- La2YPt2 (P4/mbm), neutral lanthanum self-interstitial, 30-atom cell: vdW-DF-C09 DOS near E_F (about ±0.4 eV) 0.912 states/eV per atom
- BeHfSi (P63/mmc), Sn substituting for Si, 1 in 24: r2SCAN cell length a 3.713 angstrom, lattice parameter c 7.114 angstrom, mean dopant-site bond length (CN = 3) 2.269 angstrom, change in cell volume per atom 1.022 %
- ordered Sr0.8Ca0.2O(001) slab (I4/m), 7.6 Å film: HSE06 IP 4.47 eV
- Mo7WCr (Fmm2): HSE06 enthalpy of formation 0.15 eV/atom
- Au3Cu2(001) slab (C2/m), 8.9 Å film: optB88-vdW (remark: doubtful: it includes the strain energy of another functional's geometry) specific surface energy 1.27 J m-2; vs expt.: Cu0.4Au0.6 (alloy): mean surface energy = 0.91 J/m² (1123 K)
- MgMn2P2O8F2 (P-1), neutral manganese monovacancy (site 2 of 2), 30-atom cell: r2SCAN avg. 1NN radial relaxation around the defect (+ outward, − inward) 0.149 angstrom, greatest distance moved by any host atom 0.391 angstrom
- CaMgCu(100) slab (P4/nmm), 12.7 Å film: HSE06 DOS near E_F (about ±0.2 eV) 0.470 states/eV per atom
- SrWO4 (Cmc21), (010) surface, 14.5 Å film: PET-OMat-S (machine-learned potential) specific surface energy 0.33 J m-2
- LaRh2B2N (I4/mmm): PBEsol DOS near E_F (about ±0.2 eV) 0.176 states/eV per atom, G_Hill 88.95 GPa, Young's modulus (Voigt–Reuss–Hill average) 234.8 GPa, C11 311.8 GPa, C12 170.2 GPa, C13 160.2 GPa
- Y5GeTe4, (001) slab, about 9 Å thick: TASK work function φ 2.22 eV
- HfCrSi (Pnma), substitutional vanadium on the hafnium site, 1 in 8: LDA (remark: doubtful: it includes the strain energy of another functional's geometry) substitutional energy 1.03 eV
- NbRh (Pmma): HSE06 theoretical E_g 0.00 eV; vs expt.: band gap = 0 eV (B19, a metal, no gap)
- Mg3Y2Au2 (Cmmm): HISS+SOC DOS near E_F (about ±0.4 eV) 0.403 states/eV per atom
- MnPdNiGa(100) slab (I-4m2), 3.8 Å film: r2SCAN specific surface energy 1.52 J m-2
- VMoF6 (R-3): PET-OMat-S (machine-learned potential) (remark: without LO-TO splitting) highest-frequency Γ mode without LO–TO splitting 589 cm-1
- Tb2Co2Al(100) slab (Immm), 8.1 Å film: PBEsol DOS near E_F (about ±0.2 eV) 3.189 states/eV per atom, degree of spin polarisation around E_F -79.20 %, largest single-site spin moment (m_max) 5.938 μ_B